DFT results

crystal & symmetry & experiment & method & remark & calculated band gap [eV] \\
\hline
YZrGe$_{2}$ & P2$_{1}$/m, No. 11 & - & r²SCAN+rVV10 & - & 0.0 \\
GeSi2O6 & Pnma & - & HSE06 hybrid DFT & - & 6.0 \\
Cs$_{6}$Ta$_{5}$SbSi$_{6}$S$_{30}$ & P1, No. 1 & - & HSEsol & - & 1.6 \\
K2Ba4Ni5TeO18 & P-3m1 & - & r²SCAN+U & - & 1.7 \\
TlBr2Cl & Pnna & - & r²SCAN+rVV10 & - & 1.5 \\
NaGa$_{5}$S$_{8}$ & P$\bar{4}$, No. 81 & - & r²SCAN+rVV10 & - & 2.0 \\
PKU-5 (Al4B6O15) & - & - & HSE06 hybrid DFT & - & 7.8 \\
ZnMoO$_{4}$ & C2/m, No. 12 & ZnMoO4 (wolframite, P2/c): band gap 3.22 eV & r2SCAN meta-GGA & - & 3.8 \\
Ag2In2Te3S & C2 & - & DD-r²SCANH with spin-orbit coupling & - & 1.1 \\
Sr$_{8}$Ti$_{7}$O$_{20}$(O$_{2}$)$_{2}$ & Cmce, No. 64 & - & r²SCAN+U & - & 2.2 \\
Al$_{2}$TiTe$_{4}$ & R3m, No. 160 & - & HSE06 hybrid DFT & without spin-orbit coupling & 0.1 \\
CsSc$_{18}$Te$_{21}$ & P$\bar{6}$2m, No. 189 & - & r²SCAN+rVV10 & - & 0.0 \\